We ran DFT-r2SCAN on neutral V<sub>P</sub> in beryllium diphosphide (BeP<sub>2</sub>) (P4<sub>1</sub>2<sub>1</sub>2, No. 92) (site 8b at 0.01 0.98 0.63, P-rich) and found that its energy of formation is 3.32 eV. When neutral V<sub>Co</sub> in CoTi<sub>2</sub>O<sub>2</sub>(PO<sub>4</sub>)<sub>2</sub> (P2<sub>1</sub>/c, No. 14) (Co-rich) is calculated with r²SCAN+U, the energy of formation is 4.52 eV. We ran DFT-r2SCAN on a neutral N vacancy in SrN2 (I4/mmm) (N-rich) and found that its energy of formation is 1.05 eV. When neutral V<sub>C</sub> in cementite-type tricobalt carbide (C-rich) is calculated with DFT-r2SCAN, the energy of formation is -0.56 eV. We ran DFT-r2SCAN on neutral V<sub>Sn</sub> in La<sub>3</sub>Sn<sub>5</sub> intermetallic (Cmcm, No. 63) (site 8f at 0 0.18 0.55, Sn-rich) and found that its energy of formation is 0.59 eV. We ran r²SCAN+rVV10 on neutral V<sub>Se</sub> in TeSe<sub>2</sub> (C2, No. 5) (Se-rich) and found that its energy of formation is 1.31 eV. When neutral V<sub>Ga</sub> in Ga<sub>7</sub>BN<sub>8</sub> (Cm, No. 8) (site 4b at 0.34 0.24 0.17, Ga-rich) is calculated with DFT-r2SCAN, the energy of formation is 5.84 eV. We ran r²SCAN+rVV10 on neutral V<sub>Gd</sub> in gadolinium oxide bromide (GdOBr) (P4/nmm, No. 129) (Gd-rich) and found that its energy of formation is 13.40 eV. We ran r²SCAN+U on neutral V<sub>La</sub> in perovskite lanthanum titanium trioxide (Pnma, No. 62) (La-rich) and found that its energy of formation is 3.84 eV. We ran DFT-r2SCAN on neutral V<sub>Co</sub> in cobalt iron silicide (Co<sub>2</sub>FeSi) (Fm-3m, No. 225) (Co-rich) and found that its energy of formation is 1.11 eV. When neutral V<sub>Ti</sub> in titanium aluminum nitride (Ti<sub>2</sub>AlN) (R3m, No. 160) (site 3a at 0 0 0.22, Ti-rich) is calculated with DFT-r2SCAN, the energy of formation is 3.54 eV. We ran DFT-r2SCAN on neutral V<sub>Al</sub> in SrAu<sub>3</sub>Al<sub>2</sub> intermetallic (Pnma, No. 62) (Al-rich) (remark: ends as Au on Al's site beside a vacancy of Au) and found that its energy of formation is 1.69 eV. When neutral V<sub>Sn</sub> in ordered Sn<sub>0.5</sub>Ge<sub>0.5</sub>Te (R3m, No. 160) (Sn-rich) is calculated with r²SCAN+rVV10, the energy of formation is 0.01 eV. We ran DFT-r2SCAN on neutral V<sub>Mg</sub> in magnesium aluminum silicide (MgAl<sub>2</sub>Si<sub>2</sub>) (P-3m1, No. 164) (Mg-rich) and found that its energy of formation is 1.30 eV. We ran DFT-r2SCAN on neutral V<sub>Ag</sub> in argyrodite-type Ag<sub>7</sub>TaS<sub>6</sub> (Pc, No. 7) (site 2a at 0.44 0.14 0.94, Ag-rich) and found that its energy of formation is 0.68 eV. We ran DFT-r2SCAN on neutral V<sub>Ir</sub> in perovskite SrIrO<sub>3</sub> (Pnma, No. 62) (Ir-rich) and found that its energy of formation is 0.31 eV. When a neutral Mg vacancy in forsterite (Mg2SiO4) (Pnma) (site 4a at 0 0 0, Mg-rich) is calculated with DFT-r2SCAN, the energy of formation is 9.51 eV. When a neutral O vacancy in Ba2In2O5 (Ima2) (site 8c at 0.14 0.05 0.47, O-rich) is calculated with DFT-r2SCAN, the energy of formation is 3.16 eV. When a neutral Zr vacancy in Zr2S (Pnnm) (site 4g at 0.42 0.25 0, Zr-rich) is calculated with DFT-r2SCAN, the energy of formation is 1.71 eV. We ran DFT-r2SCAN on Vac_P^{0} in Zn4KP3 (R-3m, rhombohedral) (Wyckoff position 3b (0, 0, 0.5), in the P-rich limit) and found that its energy of formation is 2.20 eV. When a neutral Te vacancy in InSiTe (R-3m) (Te-rich) is calculated with r²SCAN+rVV10, the energy of formation is 1.55 eV. When neutral V<sub>Ti</sub> in titanium nickel aluminum nitride (Ti<sub>3</sub>NiAl<sub>2</sub>N) (Fd-3m, No. 227) (Ti-rich) is calculated with DFT-r2SCAN, the energy of formation is 3.99 eV. When a neutral Co vacancy in Co3ZnC (Pm-3m) (Co-rich) is calculated with DFT-r2SCAN, the energy of formation is 0.98 eV. We ran DFT-r2SCAN on a neutral Ga vacancy in Y3Ga5O12 (Ia-3d) (site 24d at 0.38 0 0.25, Ga-rich) and found that its energy of formation is 8.93 eV.